At the optB88-vdW//rev-vdW-DF2 level, the reaction Al(Me-amd)(C2H5)2* → Al(C2H5)2* + Me-amd* on Al-terminated RuAl(100) (Me-amd: N,N'-dimethylacetamidinate) (remark: the same calculation in rev-vdW-DF2 missed its lab check) shows an activation energy from the adsorbed reactant of 0.58 eV and an apparent activation barrier, referenced to the gas-phase reactant of -1.38 eV.
According to r2SCAN meta-GGA, polar orthorhombic HfO2 (space group 29) with cation-site Ba at 3.12% and compensating O vacancies on 1.56% of the O sublattice ((111) film at +3% biaxial strain, one quasi-random Hf31BaO63 cell, single domain, axis 1 the long one and 3 along the polarization as counted from fluorite) (remark: not checked against measurements) has an elastic constant C11 of 40 GPa, an elastic constant C22 of 308 GPa, an elastic constant C33 of 294 GPa, an elastic constant C23 of 58 GPa, an elastic constant C13 of -52 GPa and an elastic constant C12 of -8 GPa.
According to ωB97X-D3(BJ), gaseous WSCl3 (name: trichlorosulfidotungsten) has a widest angle at tungsten between W–Cl and W–S bonds of 116 deg.
At the r2SCAN meta-GGA level, an O atom (bonded to 2 In and 1 Ga; to 3 In and 1 Ga without the defect; 3.59 Å from the defect) at interstitial H (charge -1; as a hydroxyl; nearest metals Ga at 2.5 Å, Ga at 2.7 Å, In at 2.7 Å, Zn at 2.7 Å and Ga at 2.8 Å) in a-InGaZnO4 (remark: such values missed their lab check; a learned potential made the glass; it may ionize in a larger cell; metals trap two of the electrons, and in HSE06 such forms are almost never as stable as charge +1; includes a lasting rearrangement of the glass) shows an oxygen-17 quadrupolar coupling C_Q of 4.96 MHz and an EFG tensor asymmetry of 0.57.